DFT results

formula, functional, remark, reaction energy with each species adsorbed separately [eV]
the reaction CHC(O)CC(O)O* → CC(O)CC(O)O* + H* on Ir(100), rev-vdW-DF2, not checked against measurements, 0.24